Simulation summary

α-cristobalite SiO2(101) surface with 4.9 single silanol groups per nm², band of the O-H stretch of hydrogen-bonded OH bonded to Si (one mode per cell) at the reacting site before the step O-HfCl3* + glycol → O-HfCl2(OCH2CH2OH)* + HCl (earlier: HfCl4 binds at O-H and loses Cl as HCl), 1.6 nm² cell by r2SCAN+rVV10 → mean internuclear distance r of the bonds taking part in the stretch 0.969 Å, axial component of the bond's Cartesian interatomic force constant 45.3 eV/Å², H···Cl H-bond distance 2.26 Å